4H-SiC (space group P63mc), C on Si's site next to Si on C's site, 4H polytype, charge +1, spin 1/2, on the hexagonal site of C and the quasi-cubic site of Si, about Cs symmetry, nucleus: Si with 3 C at 1.86 to 1.87 Å and 1 Si at 2.21 Å, 2.21 Å from the atom with the most spin; DD-PBE0 on HSE06 geometries (remark: the isotropic part lacks core polarization); isotropic ²⁹Si hyperfine coupling a: 9.30 MHz; axial ²⁹Si hyperfine coupling b (A∥ = a + 2b): 0.49 MHz
diamond cubic Si (space group Fd-3m), Bi on Si's site, charge 0, spin 1/2, about Td symmetry, nucleus: Si with 4 Si at 2.36 Å, 6.8 Å from the atom with the most spin, mean of 4 alike; HSE06 (remark: the cell is far too small for this state; the isotropic part lacks core polarization); isotropic ²⁹Si hyperfine coupling a: -6.46 MHz; axial ²⁹Si hyperfine coupling b (A∥ = a + 2b): -0.13 MHz